DFT results

Task: estimate the r²SCAN result for an O atom (bonded to 1 In and 2 Zn; 2.94 Å from the defect) at an O vacancy holding one H (charge -1; as H on metal; the missing O was bonded to 1 Ga and 2 Zn; nearest metals Ga at 1.6 Å, Zn at 1.7 Å, Zn at 2.3 Å, Zn at 3.1 Å and Zn at 3.2 Å) in a-InGaZnO (In:Ga:Zn = 1:1:4) (remark: such values missed their lab check; a learned potential made the glass; metals trap two of the electrons, and in HSE06 such forms are almost never as stable as charge +1).
Answer: electric quadrupole coupling constant C_Q of the O-17 nucleus 4.58 MHz and asymmetry η$_{Q}$ of the quadrupole coupling tensor 0.03